First-principles data

Na₃LaCl₆ (R3̄, no. 148), (112̄0) face, 10.5-Å-thick slab; r2SCAN meta-GGA; valence band maximum below the vacuum level 7.1 eV
Mg₂Cd₂S₃Te (P3m1, no. 156), (112̄0) face, 10.5-Å-thick slab; r2SCAN meta-GGA; valence band maximum below the vacuum level 5.5 eV
Mg₃SSe₂ (Immm, no. 71), (100) face, 5.7-Å-thick slab; HSE06 hybrid DFT; valence band maximum below the vacuum level 5.1 eV
SrCaZn₂Sn₂ (P3m1, no. 156), (112̄0) face, 4.7-Å-thick slab; HSE06 hybrid DFT; valence band maximum below the vacuum level 3.2 eV
AuAlS₂ (P2/c, no. 13), (110) face, 15.7-Å-thick slab; HSE06 hybrid DFT; valence band maximum below the vacuum level 6.8 eV
h-BN (P63/mmc), sheet, 1 layer; HSE06 hybrid DFT; valence band maximum below the vacuum level 6.6 eV
Mg₅Se₄Te (I4̄m2, no. 119), (100) face, 6.4-Å-thick slab; rVV10; valence band maximum below the vacuum level 5.5 eV
Ba₂Ag₂AsSb (P6̄m2, no. 187), (112̄0) face, 9.4-Å-thick slab; HISS; valence band maximum below the vacuum level 3.9 eV
tellurium disulfide (C2, no. 5), sheet, 4-layer-thick film; TASK; valence band maximum below the vacuum level 5.7 eV
NaAgIn2Te4 (I-42m), (100) surface, 9.6 Å film; PBEsol+D3(BJ); valence band maximum below the vacuum level 4.6 eV
Hg3Zn2SeTe4 (Imm2), (010) surface, 8.9 Å film; DFT-LDA; valence band maximum below the vacuum level 5.1 eV
lithium antimonate (R3̄c, no. 167), (112̄0) face, 7.8-Å-thick slab; DFT (PBEsol); valence band maximum below the vacuum level 7.3 eV
YNiF₅ (C2/c, no. 15), (110) face, 10.1-Å-thick slab; r2SCAN+rVV10 (remark: not the ground state); valence band maximum below the vacuum level 7.7 eV
MgSnO3 (R3c), (11-20) surface, 10.5 Å film; SCAN; valence band maximum below the vacuum level 7.1 eV
tin sesquioxide (R3̄, no. 148), sheet, 1-layer slab; r2SCAN meta-GGA; valence band maximum below the vacuum level 5.9 eV
Ga₂PBi (I4̄2d, no. 122), (110) face, 4.2-Å-thick slab; WC; valence band maximum below the vacuum level 4.9 eV
AgZnInTe₃ (Cm, no. 8), (010) face, 4.5-Å-thick slab; vdW-DF3-opt1; valence band maximum below the vacuum level 5.3 eV
Cu₂SnSSe₂ (Cmc2₁, no. 36), (110) face, 17.6-Å-thick slab; HISS; valence band maximum below the vacuum level 6.0 eV
Mg2Pb3S3Se2 (R3m), (11-20) surface, 8.1 Å film; DFT (PBEsol) (remark: doubtful: the cells may differ in a second way, such as a distortion that only some of them made, so their differences needn't come from the stated change); valence band maximum below the vacuum level 5.0 eV
MgZnSe₂ (Pna2₁, no. 33), (010) face, 8.2-Å-thick slab; optB88-vdW; valence band maximum below the vacuum level 6.3 eV
ZrSnSe4 (Cmc21), sheet, 3 layers; HSE06+D3(BJ); valence band maximum below the vacuum level 5.2 eV
In₂GaAsSb₂ (I4̄m2, no. 119), (100) face, 11.0-Å-thick slab; r2SCAN+D3(BJ); valence band maximum below the vacuum level 4.7 eV
ZnSiSb₂ (I4̄2d, no. 122), (110) face, 12.8-Å-thick slab; r2SCAN+D4; valence band maximum below the vacuum level 4.8 eV
CdSbO₂Cl (P2₁/m, no. 11), (010) face, 8.0-Å-thick slab; r2SCAN meta-GGA; valence band maximum below the vacuum level 6.2 eV